Simulation summary

When Sb2 Si1 Ti4 V1 (space group #140) is calculated with r2SCAN meta-GGA, the 3d orbital population per Ti atom (occupied states) is 3.1, the Ti 3d-band center vs. E_F (occupied states) is -1.69 eV, the 3d orbital population per V atom (occupied states) is 4.1, the V 3d-band center vs. E_F (occupied states) is -1.71 eV, the 3p orbital population per Si atom (occupied states) is 3.1 and the Si 3p-band center vs. E_F (occupied states) is -3.73 eV.
We ran r2SCAN meta-GGA on Ti4VRh3 (space group I4/mmm) and found that its CIE 1976 lightness is 85, its a* value is -2, its b* value is 12 and its chroma in the CIE L*a*b* colour space is 12.